PBE run on Hg2SSe (space group P3m1), neutral Hg-on-Se antisite, under -3% of biaxial strain in the (0001) plane, 36-atom cell finished: avg. 1NN radial relaxation around the defect (+ outward, − inward) = 0.174 Å, largest displacement magnitude among host-lattice atoms = 0.323 Å
PBE run on SnPt2Te6 (space group P-3m1), neutral Sn-on-Pt antisite, 36-atom cell finished: avg. 1NN radial relaxation around the defect (+ outward, − inward) = 0.220 Å, largest displacement magnitude among host-lattice atoms = 0.228 Å
r2SCAN run on Zr2InC MAX phase (space group P63/mmc), neutral C vacancy, 32-atom cell finished: avg. 1NN radial relaxation around the defect (+ outward, − inward) = 0.079 Å, largest displacement magnitude among host-lattice atoms = 0.081 Å
r2SCAN run on Cs2AgBiF6 (space group Fm-3m), neutral Ag-on-Cs antisite, 30-atom cell finished: avg. 1NN radial relaxation around the defect (+ outward, − inward) = 0.010 Å, largest displacement magnitude among host-lattice atoms = 0.889 Å
PBE run on SiGe (space group No. 12), neutral Si vacancy (VSi) (site 2 of 3), 36 atoms per supercell finished: avg. 1NN radial relaxation around the defect (+ outward, − inward) = -0.136 Å, largest displacement magnitude among host-lattice atoms = 0.455 Å
PBE+D3(BJ) run on InGa₃Se₄ (space group No. 156), neutral In vacancy (VIn), 32 atoms per supercell finished: avg. 1NN radial relaxation around the defect (+ outward, − inward) = -0.077 Å, largest displacement magnitude among host-lattice atoms = 0.751 Å
r2SCAN run on Cd₂TeSe (space group No. 115), neutral Cd vacancy (VCd), 32 atoms per supercell finished: avg. 1NN radial relaxation around the defect (+ outward, − inward) = -0.206 Å, largest displacement magnitude among host-lattice atoms = 0.325 Å
rev-vdW-DF2 run on WMoSe₃Te (space group No. 156), neutral Mo-on-Te antisite defect (MoTe) (next to 3 W), 36 atoms per supercell finished: avg. 1NN radial relaxation around the defect (+ outward, − inward) = -0.175 Å, largest displacement magnitude among host-lattice atoms = 0.189 Å
r2SCAN run on PdGa₅ (space group No. 140), neutral Pd-on-Ga antisite defect (PdGa) (9-fold site), 48 atoms per supercell finished: avg. 1NN radial relaxation around the defect (+ outward, − inward) = -0.069 Å, largest displacement magnitude among host-lattice atoms = 0.205 Å
PBEsol run on Ti2TaAl5 (space group P4/mmm), neutral Ta vacancy, 32-atom cell finished: avg. 1NN radial relaxation around the defect (+ outward, − inward) = -0.035 Å, largest displacement magnitude among host-lattice atoms = 0.053 Å
PBE+D3(BJ) run on TaNbS₂Te₂ (space group No. 187), neutral Te-on-Nb antisite defect (TeNb), 24 atoms per supercell finished: avg. 1NN radial relaxation around the defect (+ outward, − inward) = 0.174 Å, largest displacement magnitude among host-lattice atoms = 0.211 Å
PBEsol run on Ta2Nb3N5 (space group P-6m2), neutral N vacancy (next to 6 Ta), 40-atom cell finished: avg. 1NN radial relaxation around the defect (+ outward, − inward) = 0.009 Å, largest displacement magnitude among host-lattice atoms = 0.019 Å
PBE run on GaSb (gallium(III) antimonide), neutral Sb-on-Ga antisite defect (SbGa), 32 atoms per supercell finished: avg. 1NN radial relaxation around the defect (+ outward, − inward) = 0.232 Å, largest displacement magnitude among host-lattice atoms = 0.232 Å
PBE run on WMoSi₄ (space group No. 3), neutral Mo vacancy (VMo) (site 2 of 2), 36 atoms per supercell finished: avg. 1NN radial relaxation around the defect (+ outward, − inward) = -0.077 Å, largest displacement magnitude among host-lattice atoms = 0.119 Å
PBEsol run on Al₅PAs₄ (space group No. 160), neutral As vacancy (VAs) (site 1 of 4), 40 atoms per supercell finished: avg. 1NN radial relaxation around the defect (+ outward, − inward) = -0.250 Å, largest displacement magnitude among host-lattice atoms = 0.530 Å
r2SCAN run on CdO (space group F-43m), neutral O vacancy, 32-atom cell finished: avg. 1NN radial relaxation around the defect (+ outward, − inward) = -0.245 Å, largest displacement magnitude among host-lattice atoms = 0.245 Å
PBE run on TaTi₃Si₂Ge₂ (space group No. 47), neutral Ti vacancy (VTi) (site 1 of 3), 32 atoms per supercell finished: avg. 1NN radial relaxation around the defect (+ outward, − inward) = -0.030 Å, largest displacement magnitude among host-lattice atoms = 0.127 Å
PBEsol run on MgSnSb₂ (space group No. 160), neutral Sn vacancy (VSn), 28 atoms per supercell finished: avg. 1NN radial relaxation around the defect (+ outward, − inward) = -0.672 Å, largest displacement magnitude among host-lattice atoms = 2.428 Å
r2SCAN run on MgCdTe₂ (space group No. 156), neutral Te vacancy (VTe) (next to 3 Cd and 1 Mg), 36 atoms per supercell finished: avg. 1NN radial relaxation around the defect (+ outward, − inward) = -0.187 Å, largest displacement magnitude among host-lattice atoms = 1.445 Å
LDA run on CaHfNi₂C₂ (space group No. 115), neutral Hf vacancy (VHf), 24 atoms per supercell finished: avg. 1NN radial relaxation around the defect (+ outward, − inward) = 0.023 Å, largest displacement magnitude among host-lattice atoms = 0.118 Å
PBE run on Hf2ZrTiO8 (space group Cm), neutral Ti-on-Hf antisite (site 2 of 2), 36-atom cell finished: avg. 1NN radial relaxation around the defect (+ outward, − inward) = -0.057 Å, largest displacement magnitude among host-lattice atoms = 0.114 Å
PBEsol run on β-disodium disulfide, neutral Na vacancy (VNa) (site 1 of 2), biaxial ε∥ = +1% on (0001), 32 atoms/cell finished: avg. 1NN radial relaxation around the defect (+ outward, − inward) = 0.087 Å, largest displacement magnitude among host-lattice atoms = 0.155 Å
PBE+D3(BJ) run on MoVS₂Se₂ (space group No. 187), neutral Se vacancy (Vac_Se), 24 atoms per supercell finished: avg. 1NN radial relaxation around the defect (+ outward, − inward) = -0.047 Å, largest displacement magnitude among host-lattice atoms = 0.058 Å
r2SCAN run on Mg₂Cd₂STe₃ (space group No. 25), neutral Cd vacancy (VCd) (next to 4 Te), 32 atoms per supercell finished: avg. 1NN radial relaxation around the defect (+ outward, − inward) = -0.262 Å, largest displacement magnitude among host-lattice atoms = 0.307 Å